First-principles data

- low-density amorphous InGaZnO4 (5.24 g/cm³), In atom (neighbours O at 2.11, 2.12, 2.14, 2.19, 2.24 and 2.36 Å; nearest metal Ga at 3.00 Å; 5.23 Å from the defect) at an O vacancy (charge +1; the missing O was bonded to 1 In and 2 Zn; nearest metals Zn at 1.7 Å, In at 2.2 Å, Zn at 2.3 Å, Zn at 3.7 Å and In at 4.0 Å): HSE06 on r2SCAN geometries (remark: not checked against measurements; a learned potential made the glass; this method's Ga and In couplings were 30 to 70% too small in two measured radicals; the isotropic part lacks core polarization; this form is never the stable one in HSE06) isotropic ¹¹⁵In hyperfine coupling 95.0 MHz, principal ¹¹⁵In hyperfine value (smallest in size) 90.0 MHz, principal ¹¹⁵In hyperfine value (middle in size) 91.0 MHz, principal ¹¹⁵In hyperfine value (largest in size) 105 MHz